Within PBE0, a defect pair of Ga at the Si position and interstitial H in α-quartz SiO₂ (P3₂21) is found to have an E_b (Ga_Si× + Hᵢ• -> (Ga_Si-Hᵢ)•, positive if bound) of 0.72 eV, an E_b (Ga_Si′ + Hᵢ• -> (Ga_Si-Hᵢ)×, positive if bound) of 1.89 eV and an E_b (Ga_Si′ + Hᵢ′ -> (Ga_Si-Hᵢ)′′, positive if bound) of -0.94 eV.